DFT results

1. bromellite (beryllium oxide), complex formed by F replacing O and a missing O atom, charge state -1: DFT-r2SCAN (remark: leaves out electrons in basins with no nucleus) Bader charge on a single Be atom at 3.1 Å from the defect centre 1.22 e, Bader charge on a single O atom at 3.3 Å from the defect centre -1.69 e, average Bader charge of 2 O atoms 3.4 Å from the defect center -1.72 e, Bader charge on a single O atom at 3.7 Å from the defect centre -1.75 e, Bader charge on a single Be atom at 3.7 Å from the defect centre 1.72 e, average Bader charge of 2 O atoms 3.8 Å from the defect center -1.72 e
2. IrO2 (P42/mnm), Be migration by the vacancy mechanism, on Ir's site, paired with a vacancy of Ir: DFT-r2SCAN (remark: a structure wasn't relaxed in its final electronic state) Bader charge of Be in the lowest-energy configuration 1.79 e, magnetic moment of Be in the lowest-energy state 0 Bohr magnetons, relaxation volume in the lowest-energy state -10.1 Å^3, nearest beryllium-oxygen separation in the lowest-energy state 1.65 Å
3. orthorhombic dinickel silicide (Ni₂Si) (Pnma), Be replacing Ni, most favorable crystallographically distinct site: DFT-r2SCAN partial charge on beryllium from Bader analysis 1.57 e, μ(Be) 0 Bohr magnetons, trace of the relaxation volume tensor -1.0 Å^3, nearest Be–Ni separation 2.30 Å, nearest Be–Si separation 2.43 Å